amorphous In-Ga-Zn oxide (In:Ga:Zn = 2:1:1), O atom (bonded to 3 In; 3.14 Å from the defect) at an O vacancy with one H 3.4 Å away (charge -1; as H on metal; the missing O was bonded to 3 In and 1 Zn; the metals nearest to the vacant site are Ga at 1.6 Å, In at 1.7 Å, In at 2.4 Å, Zn at 3.0 Å and In at 3.6 Å) by r²SCAN (remark: not checked against measurements; a learned potential made the glass; metals trap two of the electrons, and in HSE06 such forms are almost never as stable as charge +1; without the cell's charged background, about 0.2 eV higher per unit of positive charge; with the core hole its sign may differ) => initial-state chemical shift of the O 1s binding energy from its mean in the defect-free film -0.41 eV, initial-state O 1s core-level shift (CLS) from the same atom's binding energy in the pristine structure -0.08 eV
gas-phase NiCl$_2$ + SiCl$_3$ abstraction product complex before separation into NiCl and SiCl$_4$, doublet by ωB97M-V//ωB97X-D3(BJ) (remark: not checked against measurements) => H(298 K) − ΣH(free reactants, 298 K) -191.7 kJ/mol
reaction CO* → C* + O* on Mo(110) precovered with 2.3 acac per nm², 1.75 nm² cell, acac: acetylacetonate by rev-vdW-DF2 (remark: this method missed its lab check on clean surfaces' barriers; the layer has a lower arrangement that the search missed; any barrier to entering the layer is left out) => TS energy vs. gas-phase reactant -1.21 eV
amorphous In-Ga-O with In:Ga = 2:1, Ga atom (bonded to 5 O; 2.57 Å from the defect) at an O vacancy (charge +2; the missing O was bonded to 1 In and 2 Ga; nearest metals Ga at 2.1 Å, In at 2.2 Å, Ga at 2.6 Å, Ga at 2.8 Å and In at 3.6 Å) by HSE06 on r2SCAN geometries (remark: such values missed their lab check; a learned potential made the glass; includes a lasting rearrangement of the glass) => ⁷¹Ga QCC (C_Q) 27.5 MHz
diffusion of the interstitial N along the coincidence interface of tetragonal MoSi2(110) with N-terminated TiN(111), matched at 4:9 surface cells, rotated by 0.1°, TiN strained by 0.9% and 0.6% by r²SCAN (remark: this method missed its lab check; an idealized interface) => E$_m$ along [-111] 1.54 eV, migration activation energy in-plane, at right angles to [-111] 1.54 eV, lowest activation energy for migration along the boundary minus that in the bulk 0.58 eV, migration barrier in the easiest direction minus the bulk's, plus the segregation energy -2.83 eV
amorphous indium gallium zinc oxide with an atomic ratio of In:Ga:Zn = 1:1:2, O atom (bonded to 1 In, 1 Ga and 1 Zn; 2.78 Å from the defect) at an O vacancy holding one H (charge +1; as H on metal; the missing O was bonded to 1 In, 1 Ga and 2 Zn; nearest metals Ga at 1.8 Å, Zn at 2.2 Å, In at 2.5 Å, Zn at 2.9 Å and Ga at 3.2 Å) by r²SCAN (remark: such values missed their lab check; a learned potential made the glass) => ¹⁷O C_Q 3.49 MHz, asymmetry parameter η of the electric field gradient tensor 0.84
bare (0001) β-Si$_3$N$_4$, C atom (in C5MoO5; bonded to O and Mo, and to N of the surface; C-O 1.27 Å, C-Mo 2.06 Å, C-surface N 1.44 Å) of reacted Mo(CO)6 (split into C5MoO5 (on N and Si) and CO (on N and Si)), coverage 0.67 per nm² by PBEsol ΔSCF on r2SCAN+rVV10 geometries (remark: not checked against measurements; the surface is metastable, as it has a lower form; other products may be lower; less sure, as electrons probably drifted into a level that the hole pulls down) => C 1s binding energy shift referenced to the C bonded to O and Mo in gas-phase hexacarbonylmolybdenum -0.71 eV
two-HF pathway for Si–N cleavage of the silicon nitride model cluster Si(NH$_2$)(OH)$_2$-NH$_2$ in water, 3 further explicit waters, etchant at 1 mol/L, its parts already together, associative path by ωB97M-V/C-PCM//B3LYP-D4 (remark: this method missed its lab check) => G(reactant complex) − G(separated reactants) at 25 °C -12.4 kJ/mol, activation free energy from the separated reactants to the first transition state (Si–F bond formation) at 25 °C 1.5 kJ/mol, Gibbs energy change from the separated reactants to the first intermediate (adduct) at 25 °C -44.9 kJ/mol, G$_{rel}$ of the 2nd TS (2 H transfers, T = 25 °C, zero at isolated reactants) -33.9 kJ/mol, ΔG(separated reactants → adduct Int2) at 25 °C -79.7 kJ/mol, free-energy change at 25 °C on going from the isolated reactants to the third transition state (formation of the Si-F bond) -40.7 kJ/mol